r2SCAN predicts that a 2D sheet of AsBrTa (space group No. 160) (number of layers: 1) (remark: doubtful: it includes the strain energy of another functional's geometry) has a formation enthalpy of -0.43 eV atom⁻¹. r2SCAN gives ZrO2 (space group P42/nmc) a formation enthalpy of -3.72 eV atom⁻¹. When ZrO2 (monoclinic, P21/c) is measured, the formation enthalpy is -1100 kJ/mol (298 K). PBEsol gives the (110) surface of fluorite-type LaH2 (space group Fm-3m) (5.9 Å film) a WF of 1.86 eV. PBEsol gives the (11-20) AlN2Nb surface (space group No. 166) (film thickness 7.2 Å) a specific surface energy of 3.04 J m-2. PBEsol gives the (11-20) CCaFKO3 surface (space group No. 187) (film thickness 5.1 Å) an electron affinity of 1.65 eV. LDA gives the (001) yttrium orthoniobate surface (space group No. 13) (film thickness 10.5 Å) an electron affinity of 3.87 eV. PBEsol gives the (110) NiPtZn2 surface (space group No. 47) (film thickness 8.6 Å) a ⟨d_NN⟩ of 2.512 Å, a slab thickness between the outermost nuclei of 6.709 Å and a minimum nearest-neighbour distance of 2.431 Å. PET-OMat-S (machine-learned potential) predicts that Ag4IrPt3 (space group No. 187) has a G_VRH of 57.11 GPa, a VRH-averaged elastic modulus E of 153.9 GPa, an elastic tensor component C11 of 303.1 GPa, an elastic tensor component C12 of 129.2 GPa, an elastic tensor component C13 of 97.89 GPa and an elastic tensor component C33 of 263.1 GPa. PBEsol predicts that the (11-20) LiS2Sc surface (space group No. 187) (film thickness 17.4 Å) has a specific surface energy of 0.43 J m-2. WC predicts that a (110) thin film of indium(III) arsenide (ca. 9 Å thick, outermost arsenic exchanged for antimony) has an electron affinity of 3.66 eV. SevenNet-l3i5 (machine-learned potential) predicts that ordered ZnS0.8Te0.2 (space group No. 119) has a G_VRH of 23.82 GPa, a VRH-averaged elastic modulus E of 63.56 GPa, an elastic tensor component C11 of 99.70 GPa, an elastic tensor component C12 of 35.64 GPa, an elastic tensor component C13 of 54.47 GPa and an elastic tensor component C33 of 87.71 GPa. r2SCAN predicts that a neutral Ge vacancy (next to 3 Ge and 1 Si) in Ge2SiC (space group P3m1) (32-atom cell) has a mean density of states in a window of roughly ±0.4 eV centred on E_F of 0.136 states/eV per atom. rev-vdW-DF2 predicts that a sheet of HfZrSe2Te2 (space group C2/m) (2 layers) (remark: doubtful) has a WF of 5.05 eV. PBE gives B4CHf2Nb4 (space group No. 5) a calculated electronic band gap of 0.00 eV. r2SCAN predicts that Ba2OS5Ti2 (space group No. 139) has a cell volume per atom of 20.7 Å3/atom. PBE0@PBE predicts that ordered In0.5Al0.25Ga0.25P (space group No. 6) has a calculated electronic band gap of 2.75 eV. Measurements on In0.5Al0.25Ga0.25P (alloy, F-43m) find a band gap of 2.25 eV (disordered alloy, at direct-indirect crossover composition).